Computed values

DFT (r2SCAN) gives an O atom (bonded to 2 In and 1 Ga; 3.31 Å from the defect) at interstitial H (charge -1; as a hydroxyl; nearest metals Ga at 2.5 Å, In at 2.5 Å, In at 2.7 Å, In at 2.7 Å and In at 2.8 Å) in amorphous In-Ga mixed oxide with a molar In-to-Ga ratio of 1:1 (remark: such values missed their lab check; a learned potential made the glass; it may ionize in a larger cell; metals trap two of the electrons, and in HSE06 such forms are almost never as stable as charge +1; includes a lasting rearrangement of the glass) a quadrupole coupling C_Q of ¹⁷O of 5.44 MHz and a field-gradient asymmetry η of 0.47.

r2SCAN+rVV10 gives the reaction GeH4(g) + H* → GeH3* + H2(g) (exchange with a surface group; the molecule's Ge atom gives one of its own H atoms to the leaving group, and takes the surface's) at a surface Sn atom next to Ge on H-terminated Ge(001)-(2×1) (2.56 nm² supercell) (remark: the path's product lies well above the lowest) a length of the new Ge-Sn bond in the product of 2.85 Å and a length of the new Ge-H bond in the product of 1.59 Å.

r2SCAN+rVV10 with HSE06 band edges gives a Pt-on-Bi substitution in rhombohedral bismuth(III) telluride in R-3m (under the most favourable growth conditions for the dopant, Δμ_Pt = -0.6 eV and Δμ_Bi = -0.16 eV relative to the elemental phases) (remark: not checked against measurements) a formation energy with Fermi level at valence band top (charge +1) of 0.81 eV, a formation energy with Fermi level at valence band top (charge 0) of 1.43 eV, a formation energy with Fermi level at valence band top (charge -1) of 2.14 eV and a formation energy with Fermi level in mid gap of 1.23 eV.

DFT (r2SCAN) gives interstitial N paired with a P-on-N substitution in gallium(III) nitride (charge -1, C1 symmetry, atom: the defect's P, with 1 N and 3 Ga as neighbours) an on-site force constant (stiffest axis, with all other atoms held) of 35.3 eV/Å², an on-site force constant (middle axis, with all other atoms held) of 29.4 eV/Å² and an on-site force constant (softest axis, with all other atoms held) of 8.33 eV/Å².

r2SCAN ΔSCF gives an added N atom (bonded to 1 Al at 1.93 Å, 2 Hf at 2.05 to 2.06 Å and 1 Ti at 2.23 Å; 1.7 Å into the monoclinic HfO2(001) from the electrode's outer plane) at N on O's site (1.7 Å into the monoclinic HfO2(001) from the electrode's outer plane) in a stack of monoclinic-phase HfO2(001) capacitor with Ti3AlC(001) electrodes (remark: atoms' shifts narrowly missed their lab check; one small model of the interface; atoms move off their sites; the stack's own moments are left out; the oxide's binding energies are probably too high) a core-level N 1s binding energy (from the Fermi level, calibrated to one measured line) of 396.59 eV.

RPBE//r2SCAN+rVV10 gives the reaction N-H* + V(NMe2)4 → N-V(NMe2)3* + HNMe2 (first ligand exchange) on β-Si3N4(0001) with 6.0 surface NH2 and 6.0 surface NH species per square nanometre (1.50 nm² supercell) (remark: not checked against measurements; includes a rearrangement after desorption) a desorption energy of the gaseous product of -2.00 eV.

LAK on r2SCAN geometries predicts that an H atom (neighbours Ga at 1.63 Å (which has 3 O), Ga at 1.83 Å (4 O); nearest O at 2.41 and 2.46 Å) at interstitial H (charge -1; as H on metal; nearest metals Ga at 1.6 Å, Ga at 1.8 Å, Ga at 3.3 Å, Ga at 3.3 Å and Ga at 3.4 Å) in am-Ga2O3 (remark: such values missed their lab check, which had only other elements; a learned potential made the glass; usually not the lowest form at this charge) has a quadrupole coupling C_Q of ²H of 0.083 MHz and a field-gradient asymmetry η of 0.20.

ωB97X-D3(BJ) (ωB97X-V for some structures) predicts that the gas-phase oxidative addition NiCl2 + CH4 → NiH(CH3)Cl2 (remark: a species has a lower, rearranged form) has a reaction entropy at 298 K and 1 bar of -122.3 J/(mol K) and a zero-point contribution to the reaction enthalpy of -2.3 kJ/mol.

DFT (r2SCAN) gives an O atom (bonded to 3 In; to 3 In and 1 Zn without the defect; 2.77 Å from the defect) at an O vacancy holding one H (charge +1; as H on metal; the missing O was bonded to 3 In; nearest metals In at 2.0 Å, In at 2.3 Å, In at 2.4 Å, In at 3.1 Å and In at 3.2 Å) in amorphous In-Zn oxide (In:Zn = 2:1) (remark: such values missed their lab check; a learned potential made the glass; the structure isn't a minimum in HSE06) a quadrupole coupling C_Q of ¹⁷O of 4.57 MHz and a field-gradient asymmetry η of 0.62.

DFT (LDA) predicts that a bilayer of H-MoSTe (S-Mo-Te from the bottom) in AbA BaB stacking (stacking notation starts at the bottom, capitals mark anions) (remark: not checked against measurements; rough, as the gap is nearly or fully closed) has a calculated band gap of 0.04 eV.

DFT (r2SCAN) predicts that Y diffusion via vacancies in tungsten disilicide in I4/mmm (W-site substitutional–vacancy pair, vacancy also on the W site) has a Bader charge of Y (at the transition state) of 1.28 e, a magnetic moment of Y (at the transition state) of 0 μB, a relaxation volume (at the transition state) of 21.2 Å³, a shortest Y-Si distance (at the transition state) of 2.61 Å and a shortest Y-W distance (at the transition state) of 3.20 Å.

RPBE//rev-vdW-DF2 gives the splitting of surface-bound CH3CH(CH3)OH into surface-bound CH3CH(CH2)OH and one hydrogen adatom on rhodium (111) precovered with methylcyclopentadienyl at an areal density of 1.9 nm⁻² (supercell area of 1.57 nm²) (remark: the reactant is unbound in this method, so this means little) an activation barrier from the adsorbed reactant of 1.24 eV.